Calculated properties

According to r²SCAN, Sc4MoSi3 in I4/mcm has a shear modulus of elasticity of 55.9 GPa, an elastic modulus of 145 GPa, a negative ratio of transverse to axial strain of 0.29, a ρ_calc of 4.20 g/cc, an inverse volume compressibility of 116 GPa and a universal anisotropy index (5G_V/GR + KV/KR − 6) of 0.95.

According to r²SCAN, tetragonal Zr4FeRu3 in P4/mmm, tetragonal has an enthalpy of formation of -0.55 eV atom⁻¹.